Calculated properties

Crystal & Theory & Remark & eWF [eV] \\
\hline
crystalline WAlN2 on amorphous HfO2 with 7 O/nm² between them & r²SCAN & a learned potential made the glass; this method failed its lab check & 4.886 \\
Ti$_3$W on top of HfO$_2$ & r²SCAN & a learned potential made the glass; this method failed a lab check: effective work function on HfO₂ & 3.589 \\